ordered BaRuAs0.5P0.5 [#74] | HISS | mean atomic volume 28.0 Å³ per atom
HgAs2 [#164], (11-20) facet, slab thickness = 5.5 Å | vdW-DF3-opt2 | electron work function 4.47 eV
MgCdTe2 [P4/mmm] | PBEsol | reflectance R at λ = 589 nm 39.59 % | RI at 589 nm 4.283 | optical constant k at λ = 589 nm 0.669
Cs2SCl4Br2 [I4/mmm], (101) surface, 11.9 Å film | r2SCAN+D3(BJ)+SOC | valence band maximum below the vacuum level 6.27 eV
Ta8Ir8Al15Pb [#107] | r2SCAN | lattice parameter a 8.294 Å | c lattice constant 14.22 Å
B2 OsSi, neutral Si vacancy defect, 32-atom cell, Si-rich growth conditions | r2SCAN (remark: doubtful) | formation energy 1.43 eV
Pt5Ni [#65], (010) facet, slab thickness = 5.8 Å | r2SCAN | net magnetization 0.38 μB/atom
Ac4Ag4O4SeS3 [#107] | HSE06 | ρ 8.049 g/cm^3 | average nearest-neighbour interatomic distance 2.573 Å | lattice parameter a 5.929 Å | c lattice constant 18.53 Å | average distance between Ag and its 6 nearest neighbours 2.776 Å
ZrAuGe2 [#12] | optB88-vdW | electronic density of states near the Fermi level (within about 0.4 eV) 0.445 states/eV per atom
CaAl2O4 [#11] | DD-RSH-CAM | calculated largest energy gap near the Fermi level 8.729 eV | calculated electronic gap between occupied and empty levels 8.729 eV
BaSr2AlO4F [I4/mcm], Y substituting for Sr, 1 in 8 | r2SCAN | energy of substitution 1.56 eV
ordered In0.625Ga0.375As0.625Sb0.375 [#8] | r2SCAN | lattice parameter a 7.494 Å | unit-cell edge length b 4.326 Å | c lattice constant 28.55 Å